Computed values

| Compound | Method | Remark | Result |
|---|---|---|---|
| amorphous Mo–Ti–Si–N (66 at.% Mo, 17 at.% Ti, 12 at.% Si and 5 at.% N) | r²SCAN | a learned potential made the glass | density 8.206 g/cm³; mean coordination 12.3; mean bond length 2.822 Å; formation energy -0.0536 eV/atom |
| amorphous In88W12 oxide | r²SCAN | a learned potential made the glass | static dielectric constant 17.7 |
| amorphous SiAlZrOx (Si:Al:Zr = 69:20:11) | r2SCAN+rVV10 | a learned potential made the glass | density 2.633 g/cm³; Young's modulus 77.4 GPa; mean coordination of the cations 4.17; mean bond length 1.707 Å; formation energy -3.05 eV/atom |
| amorphous zirconium titanium oxide (Zr0.79Ti0.21O2) | r2SCAN+rVV10 | a learned potential made the glass | density 5.267 g/cm³; Young's modulus 140 GPa; mean coordination of the cations 6.47; mean bond length 2.104 Å; formation energy -3.59 eV/atom |
| amorphous ZrTiAlHfOx (Zr:Ti:Al:Hf = 68:13:12:7) | r²SCAN | a learned potential made the glass | static dielectric constant 22.7 |
| amorphous BSiMgOx (B:Si:Mg = 64:23:13) | r2SCAN+rVV10 | a learned potential made the glass | density 2.044 g/cm³; Young's modulus 37.2 GPa; mean coordination of the cations 3.52; mean bond length 1.555 Å; formation energy -2.67 eV/atom |
| amorphous Ge–As–Te (44 at.% Ge, 20 at.% As and 36 at.% Te) | r²SCAN | a learned potential made the glass | static dielectric constant 24.2 |
| amorphous Ge–Si–As–Te–S (22 at.% Ge, 14 at.% Si, 19 at.% As, 6.3 at.% Te and 38.7 at.% S) | a learned potential | - | density 3.225 g/cm³; number density 35.58 atoms/nm³; mean coordination 2.907 |
| amorphous LaHfZrOx (La:Hf:Zr = 84:11:5) | r²SCAN | a learned potential made the glass | static dielectric constant 26.8 |
| amorphous Sb–Te–Se (42 at.% Sb, 25 at.% Te and 33 at.% Se) | r²SCAN | a learned potential made the glass | static dielectric constant 35.1 |
| amorphous tin zinc oxide (Sn0.5Zn0.5O1.5) | r2SCAN+rVV10 | a learned potential made the glass | density 6.258 g/cm³; Young's modulus 122 GPa; mean coordination of the cations 5.19; mean bond length 2.044 Å; formation energy -1.70 eV/atom |
| amorphous Si-Sr-O-N (cation ratio Si:Sr = 85:15, N/(N+O) = 0.26) | r²SCAN | a learned potential made the glass | static dielectric constant 6.58 |
| amorphous Ge22Ag6Te49Se23 | r2SCAN with HSE06's shift | a learned potential made the glass | refractive index at 1550 nm 4.206 |
| amorphous Y66Zr34 oxynitride with 5% N | r2SCAN with HSE06's shift | a learned potential made the glass | calculated Tauc gap 4.15 eV; refractive index at 633 nm 2.083 |
| amorphous Y50Zr50 oxide | r2SCAN+rVV10 | a learned potential made the glass | density 5.347 g/cm³; Young's modulus 129 GPa; mean coordination of the cations 6.49; mean bond length 2.217 Å; formation energy -3.76 eV/atom |
| amorphous Si63B28Al9 oxynitride with 46% N | r2SCAN with HSE06's shift | a learned potential made the glass | calculated Tauc gap 5.23 eV; refractive index at 633 nm 1.720 |